Computed values

According to PBEsol, rock salt Al0.75Sc0.25N with Be on 18.8% of the cation sites and compensating vacancies on 6.25% of the N sites (stress-free, one quasi-random Al27Sc12Be9N45 cell) (remark: the same calculation in r2SCAN+rVV10 missed its lab check) has an energy relative to the wurtzite phase of 48.7 meV per formula unit.
At the HSE06 level, C on Si's site near the interface of SiO2 on 4H-SiC(1-100) (1.1 Å into the 4H-SiC from interface 1, at a site bonded to 3 C + 1 O) (remark: one site in one model; one charge is only metastable; this method missed its lab check; includes rebonding) shows a mass-weighted displacement ΔQ between the charge states (0/-2) of 6.9 amu^½ Å.
At the LDA level, polar orthorhombic (Pca21) Hf0.5Zr0.5O2 with Mn on 3.12% of the cation sites and compensating vacancies on 1.56% of the O sites (stress-free, one quasi-random Zr16Hf15MnO63 cell, single domain, axis 1 the long one and 3 along the polarization as counted from fluorite) (remark: not checked against measurements) shows a piezoelectric constant e33 of -1.48 C/m², a piezoelectric constant e31 of -1.08 C/m², a piezoelectric constant e32 of -1.50 C/m², a piezoelectric constant e15 of -0.14 C/m² and a piezoelectric constant e24 of 0.73 C/m².
According to one-shot HSE06 on r2SCAN+rVV10 orbitals and geometries, a free-standing (100) film of 6 cation layers cut from cubic (fluorite, Fm-3m) CeO2 (bare) (remark: this method missed its lab check; the k-mesh can miss a band edge) has an ionisation energy (from the bulk band edge, mean of both faces) of 8.13 eV.
According to r2SCAN with spin–orbit coupling + Boltzmann transport with a constant relaxation time, Na$_{2}$Ca$_{2}$Ta$_{3}$O$_{10}$ [I4/mmm] (relaxed using the r2SCAN functional) (remark: the same calculation in r2SCAN missed its lab check on Hall coefficients for a constant mean free path; the mean Hall coefficient's sign depends on the scattering that is assumed; may not be converged; so anisotropic that a polycrystal's value can lie far from the mean; numerically unsure, as it hardly conducts in one direction) has an ordinary weak-field Hall coefficient at 295 K (negative if electron-like) (field along a) of -6.09 ×10⁻¹⁰ m³/C, an ordinary weak-field Hall coefficient at 295 K (negative if electron-like) (field along c) of -14.6 ×10⁻¹⁰ m³/C and an ordinary weak-field Hall coefficient at 295 K (negative if electron-like) (averaged over directions) of -8.91 ×10⁻¹⁰ m³/C.
At the r2SCAN level, interstitial H in amorphous In-Ga-Zn oxide (In:Ga:Zn = 5:1:3) (charge -1, with H bonded to Zn at 1.72 Å, In at 1.97 Å, and 2.50 Å from the nearest O) (remark: a learned potential made the glass; this method's wavenumbers just missed their lab check) shows a highest harmonic wavenumber of H of 1298 cm-1 and a Bader charge of H of -0.45 e.
According to transition-state theory on rev-vdW-DF2//r2SCAN+rVV10, the reaction CH3O3S* + H2 → MeSO3H + H* at a full inhibitor layer of methanesulfonic acid (bound by MeSO3H + OH* → CH3SO3* + H2O; 0.7 per nm²) on methylated a-SiO$_{2}$ representing SiOCH, with surface densities of 2.8 nm⁻² for Si-CH$_{3}$ and 1.4 nm⁻² for OH (1.45 nm² supercell, gas pressure 10 Pa) (remark: r2SCAN+rVV10 missed its lab check on layers' densities and losses; one patch of a glass that a learned potential made; the slab may have a lower form) has a Arrhenius activation energy of the reaction from the adsorbed state (250 °C) of 1.75 eV, a log10 of the rate constant of the reaction from the adsorbed state in s⁻¹ (250 °C) of -7.9, a log10 of the reverse rate constant in s⁻¹ (250 °C) of 2.9, a Arrhenius activation energy of desorption of the gaseous product (250 °C) of 0.35 eV, a log10 of the rate constant of desorption of the gaseous product in s⁻¹ (250 °C) of 12.8 and a log10 of the reaction probability per collision (250 °C) of -19.9.
According to PBEsol ΔSCF on r2SCAN geometries, Ta on In's site in bixbyite In2O3 [Ia-3] (charge +2, on the In site with 6 O at 2.13 to 2.23 Å, atom: O with 1 Ta at 1.97 Å and 3 In at 2.25 to 2.37 Å, 2.0 Å from the defect) (remark: such values missed their lab check) has a core-level O 1s binding-energy shift (relative to the perfect crystal) of 1.18 eV.
At the r2SCAN level, an In atom (bonded to 6 O; 3.94 Å from the defect) at interstitial H (charge -1; as H on metal; nearest metals Zn at 1.6 Å, Zn at 1.9 Å, Zn at 2.8 Å, Zn at 3.0 Å and In at 3.1 Å) in amorphous 2:1:3 indium-gallium-zinc oxide (remark: such values missed their lab check, which had only other elements; a learned potential made the glass; the structure isn't a minimum in HSE06; usually not the lowest form at this charge) shows a quadrupole coupling C_Q of ¹¹⁵In of 196 MHz and a field-gradient asymmetry η of 0.79.
According to r2SCAN on r2SCAN+rVV10 geometries, La impurity replacing Zr at the 180° DW on (010) in the polar o-phase (Pca2_1) of ZrO$_{2}$ (DW type: locally Pbca with tetragonal pattern inverted and no polar-layer offset, charge: -1, defect position in nonpolar parent cell: (0, 0, 0), DW area per defect: 54 Å²) (remark: not checked against measurements; uncorrected for its images' field, which can attract the wall) has a binding energy to the wall (positive if they attract) of 0.084 eV and a size of its energy difference between the two domains of 0.000 eV.
At the r2SCAN level, H occupying an interstitial site at an APB on the (110) plane of InAs [F$\bar{4}$3m] (with an in-plane translation away from the ideal structure, q = +1) (remark: not checked against measurements) shows a segregation energy (on the lowest site in the fault, negative if bound) of -0.559 eV.
According to r2SCAN+rVV10, the IrAl(110)/w-AlN(0001)/IrAl(110) heterostructure under short-circuit boundary conditions (8 cation planes thick, CsCl-type IrAl strained to fit the film, abrupt single-domain model, polarized from bottom to top, with one N moved from the film's outermost layer into the electrode at the top interface, one per 83 Å², neutral cell, planes counted from the interface that the polarization points away from) (remark: not checked against measurements; the electrode is strained by up to 5.8%) has a mean cation Bader charge in cation plane 1 of 2.39 e, a mean cation Bader charge in cation plane 2 of 2.40 e, a mean cation Bader charge in cation plane 3 of 2.40 e, a mean cation Bader charge in cation plane 4 of 2.40 e, a mean cation Bader charge in cation plane 5 of 2.40 e and a mean cation Bader charge in cation plane 6 of 2.40 e.